{"formula": "monoclinic HfTi2Ni2Pd2As4", "sg": "Pm", "xc": "r²SCAN", "D(EF) [per eV per atom]": 0.15}
{"formula": "Sr2Pb2GdCu3O8", "sg": "P4/mmm", "xc": "r2SCAN+U", "mean atomic volume [Å³/atom]": 14.4}